Calculated properties

compound, symmetry, case, method, result
IrAl3, P63/mmc, "(0001) surface, 3.9 Å film", r2SCAN, surface energy 1.78 J/m²
Au1 Ga1 Sn1 Zr1, "Pmmm, No. 47", "neutral V_Au center, 32-atom simulation cell", r2SCAN, mean outward shift of the defect site's first shell of neighbours -0.036 Å; largest shift of a host atom 0.060 Å
Cd2 In3 Mg1 Sc6, "C2/m, No. 12", -, PET-MAD-S 1.6 (machine-learned potential), bulk modulus 62 GPa
K1 La1 O6 Ta2, "Fm-3m, No. 225", -, r2SCAN, density of states within about 0.4 eV of the Fermi level 0.290 states/eV per atom